At the PBEsol on rescaled r2SCAN geometries level, a free-standing 0.78 nm diameter [111] nanowire of Al3Sc (Pm-3m) (20 atoms per repeat, as Al15Sc5, 300 K, current along the wire) (remark: not checked against measurements; run without spin, though it may be magnetic) shows a ballistic conductance at E − E<sub>F</sub> = -0.2 eV of 2.39 G₀, a ballistic conductance at E − E<sub>F</sub> = -0.1 eV of 1.53 G₀, a ballistic conductance at E − E<sub>F</sub> = +0.1 eV of 1.84 G₀ and a ballistic conductance at E − E<sub>F</sub> = +0.2 eV of 1.36 G₀.